Zr2TaN3 (I4/mmm), (001) surface by r2SCAN meta-GGA -> surface energy 1.3 J/m2
TiCoNiAl (F-43m) by r2SCAN meta-GGA -> volume 13 Å³/atom
Nb2O4Sr (Pmmn, orthorhombic), start: r²SCAN by GW (G0W0@r2SCAN) -> computed band gap 1.9 eV
B12CsHf3Ta2 (Pbcm, orthorhombic) by r2SCAN meta-GGA -> density 8.22 g/cm³, energy above competing phases 35 meV/atom, cohesive energy 6.88 eV/atom, states at Fermi level 0.15 per eV per atom
Ir3Sn7 (Im-3m), (111) surface by DFT-LDA -> surface energy 1.0 J/m2
Au2ScZn (Fm-3m, cubic) by r2SCAN meta-GGA -> bulk modulus 122 GPa
As3HLu4Sb (Cm, monoclinic), no spin by r2SCAN+rVV10 -> volume 22 Å³/atom
Cd14SnTe16 (I-42m, tetragonal) by r2SCAN+rVV10 -> shear modulus 13 GPa, Young's modulus 34 GPa
GaLaTe2 (P21/m, monoclinic), (011) surface by r2SCAN+rVV10 -> surface energy 0.6 J/m2
O15Rb4U5 (P4/mmm, tetragonal) by r2SCAN meta-GGA -> largest atomic moment 0.93 μB, magnetisation 0.03 T
Mg4O9V2 (Ibam, orthorhombic) by r2SCAN+U, with faces that a learned potential relaxed and DFT didn't -> formation energy of a 5 nm particle, from slabs that a learned potential relaxed and DFT didn't -2.588 eV per atom
Be8Cu2PtZn (P-4m2, tetragonal) by r2SCAN meta-GGA -> net magnetic moment 0.0 μB/atom
Cu3HRh (P3m1, trigonal) by r2SCAN meta-GGA -> density 9.56 g/cm³, energy above competing phases 53 meV/atom, cohesive energy 3.85 eV/atom, states at Fermi level 0.38 per eV per atom
Ba4O3 (Cmcm, orthorhombic) by r2SCAN meta-GGA -> formation energy -2.1 eV/atom
Ba3SeSi4 (Pnma, orthorhombic), gap: HSE06, wavelength: 589, thickness: 500 by an independent-particle absorption spectrum (r2SCAN, shifted to HSE06's gap) -> computed height of the onset of absorption above the band gap 0.12 eV, refractive index at 589 nm 4.02, birefringence at 589 nm 0.811
Ta3Nb2O11ClF (Pmmn) by r2SCAN+D4 -> volume 14 Å³/atom